Simulation summary

transition-state theory on HSE06-D3(BJ)//r2SCAN+rVV10 predicts that the reaction Ge2H6(g) + H* → GeH3* + GeH4(g) (exchange with a surface group; the molecule's Ge atom gives one of its own H atoms to the leaving group, and takes the surface's) at a surface Si atom on H-passivated Si(001)-(2×1) with +3.0% biaxial in-plane strain (surface supercell of 2.51 nm²) (remark: not checked against measurements) has a log10 of the rate constant of crossing the barrier in s⁻¹ (from the adsorbed state, 800 °C) of 5.9 and a log10 of the rate constant of crossing the barrier in s⁻¹ (from the adsorbed state, 1000 °C) of 7.1.